Computed values

Ta3TiW4 (Cmmm) by DFT (r2SCAN) => volume 16.6 Å³ per atom
CsSnH (Ama2) by evGW@r2SCAN => calculated energy band gap 1.72 eV
InKCl2 (R-3m) by hybrid DFT (HSE06) => heat of formation -1.27 eV atom⁻¹
InScS3 (P21/m), at the lattice parameters of ScInSe3 by DFT (PBEsol) (remark: without LO-TO splitting) => maximum zone-center phonon frequency (no LO-TO splitting) 339 1/cm
ZnNi2CaSr (Imm2) by r2SCAN+rVV10 => volume 20.1 Å³ per atom
Al4SeS5 (P1) by DFT (PBEsol) => static relative permittivity 9.2
MgAl2SeS3 (Cm) by DFT-LDA => formation energy referenced to the P-42m phases of MgAl2Se4 and MgAl2S4 3.914 meV per atom
CuAcSO6 (P312) by AM05+U => net magnetic moment μ 0.22 μ_B/atom
Zn2CdMgTe4 (P-42m) by DFT (PBEsol) (remark: doubtful) => static relative permittivity 10.7
SrNiGe (P4/nmm) by DFT (r2SCAN) => D(E) averaged from about 0.2 eV below to about 0.2 eV above EF 0.764 states/eV per atom, direction-averaged Drude plasma frequency 3.914 eV, ωp (basal plane) 4.450 eV, product of resistivity and electron mean free path, averaged over directions 13.38 10⁻¹⁶ Ω m², in-plane ρλ product 10.40 10⁻¹⁶ Ω m², out-of-plane (c-axis) ρλ product 31.44 10⁻¹⁶ Ω m²
GeInSbSe (P3m1) by BEEF-vdW => single-crystal elastic constant C33 8.51 GPa, single-crystal elastic constant C44 7.39 GPa, Poisson's ratio (Hill) 0.206
AlZn2Cu (Pmmn) by DFT (PBEsol) => D(E) averaged from about 0.2 eV below to about 0.2 eV above EF 0.197 states/eV per atom
Cd5MgS4Te2 (Cm) by mBEEF => heat of formation -0.77 eV atom⁻¹
SnAuLa (F-43m) by DFT (r2SCAN) => heat of formation -0.97 eV atom⁻¹
CuTi2B2 (Cmmm) by DFT (PBEsol) => bulk resistivity at room temperature 16.6 μΩ cm
ZnLa2O4 (I4/mmm) by BEEF-vdW => calculated energy band gap 0.71 eV
Rh2WMg (Cmmm) by SOGGA => calculated energy band gap 0.00 eV
perovskite lanthanum lutetium oxide, +2% axial strain in the [100] direction by hybrid DFT (HSE06) => calculated minimum direct band gap 6.321 eV; vs experiment: unstrained LaLuO3 (perovskite, Pnma): optical gap 5.6 eV
calcium metagermanate perovskite (Pnma), -0.5% axial strain in the [001] direction by DFT (r2SCAN) => strain energy per atom 0.222 meV per atom, uniaxial stress (tension positive) -1.365 GPa
SrBaLi2As2 (P-3m1) by DFT (PBEsol) (remark: doubtful) => static relative permittivity 28.5
Sn2CdI6 (C2/m) by TASK => mh* (harmonic average over directions) 0.764 m0
MgBaOPo (P63mc), (0001) in-plane biaxial strain of +3%, no out-of-plane cell relaxation by DFT (PBEsol) => strain energy per atom 14.57 meV per atom, direction-averaged in-plane stress σip (positive for tension) 2.741 GPa
Cu4PtTi (F-43m), sheared by +4.5% between the [110] and [001] axes by DFT (PBEsol) (remark: without LO-TO splitting) => maximum zone-center phonon frequency (no LO-TO splitting) 398 1/cm
SrPbP (P4/nmm) by hybrid DFT (HSE06) => volume 30.1 Å³ per atom
Al4TaY (F-43m) by PET-MAD-S 1.6 (machine-learned potential) => min. optical phonon freq. at Γ (imag. as negative) 129.0 1/cm
Mg2HgZnS4 (R3m) by PET-MAD-S 1.6 (machine-learned potential) => min. optical phonon freq. at Γ (imag. as negative) 28.20 1/cm, direction-averaged lattice contribution to the thermal conductivity at 300 K 3.999 W/m·K, lattice contribution to the thermal conductivity normal to the c axis at 300 K 5.489 W/m·K, phonon thermal conductivity along the c-axis at 300 K 1.021 W/m·K, directionally averaged lattice thermal conductivity at 300 K without isotope scattering 4.121 W/m·K
Si2CN4 (Aea2), sheared by +1.5% between the [001] and [100] axes by MACE-MPA-0 (machine-learned potential) => strain energy per atom 0.708 meV per atom, τ 1.111 GPa
Ni2Al3 (Immm) by PET-OMat-S (machine-learned potential) => heat of formation -0.37 eV atom⁻¹; vs experiment: Ni2Al3 (P-3m1): formation enthalpy -67.5 kcal/mol (298 K)
InGa5Bi6 (P3m1), -3% biaxial strain in the (0001) plane by DFT (r2SCAN) => a-axis lattice constant 4.414 angstrom, lattice constant c 22.65 angstrom, calculated density 7.461 g/cm³, mean nearest-neighbour distance 2.733 angstrom, shortest Bi–neighbor distance in the first coordination shell 2.720 angstrom, longest Bi bond length in the first coordination shell 2.899 angstrom
Al5AsSb4 (R3m), +1% axial strain in the [1-100] direction by hybrid DFT (HSE06) => calculated minimum direct band gap 1.049 eV, strain energy per atom 0.781 meV per atom, uniaxial stress (tension positive) 0.896 GPa
InHfTe2 (R-3m), at the lattice parameters of HfInSe2 by r2SCAN+SOC => calculated energy band gap 0.00 eV
Mo3NbCN3 (P3m1) by DFT (PBEsol) => single-crystal elastic constant C33 828.6 GPa, single-crystal elastic constant C44 276.5 GPa, Poisson's ratio (Hill) 0.221, polycrystalline longitudinal elastic wave velocity vl 8.874 km s⁻¹, transverse sound velocity vt of the polycrystalline aggregate 5.313 km s⁻¹, Debye temperature (elastic) 809.5 K